Calculated properties

AgCuAu2Sn2 [Immm, No. 71], (100) face, 4.0-Å-thick slab by PBEsol -> surface formation energy 0.8 J/m2
Ir8Pt [I4/mmm, No. 139], (101) face, 6.9-Å-thick slab by HSE06 (remark: doubtful: it includes the strain energy of another functional's geometry) -> surface formation energy 3.1 J/m2
ordered In0.5Ga0.5S [P21/m, No. 11], (010) face, 7.3-Å-thick slab by PET-OMAD-S (machine-learned potential) -> surface formation energy 0.3 J/m2
BaInTeO6 [P312, No. 149], (11-20) face, 10.9-Å-thick slab by HSE06 (remark: doubtful: it includes the strain energy of another functional's geometry) -> surface formation energy 0.9 J/m2
FeIr2Pt [I-4m2, No. 119], (100) face, 3.8-Å-thick slab by BLYP (remark: doubtful: it includes the strain energy of another functional's geometry) -> surface formation energy 1.8 J/m2
Au2Ag6Sb [Immm, No. 71], (010) face, 4.3-Å-thick slab by r2SCAN+rVV10 -> surface formation energy 1.2 J/m2
Sc5Pt4Ga [P4/mmm, No. 123], (110) face, 4.6-Å-thick slab by HSE06 (remark: doubtful: it includes the strain energy of another functional's geometry) -> surface formation energy 1.3 J/m2
La4YGa5 [P4/mmm, No. 123], (101) face, 14.4-Å-thick slab by HSE06 (remark: doubtful: it includes the strain energy of another functional's geometry) -> surface formation energy 1.2 J/m2
Cd2HgO3 [R-3m], (10-10) surface, 3.9 Å film by PBEsol -> surface formation energy 1.0 J/m2
Cu2GaAsSe4 [I-42m, No. 121], (100) face, 11.4-Å-thick slab by HSE06 (remark: doubtful: it includes the strain energy of another functional's geometry) -> surface formation energy 0.6 J/m2
RhPt2B [Pmmn, No. 59], (100) face, 8.3-Å-thick slab by r2SCAN+SOC (remark: doubtful: it includes the strain energy of another functional's geometry) -> surface formation energy 2.0 J/m2
LaAg3Sb2 [P-3m1, No. 164], (10-10) face, 4.0-Å-thick slab by r²SCAN -> surface formation energy 0.9 J/m2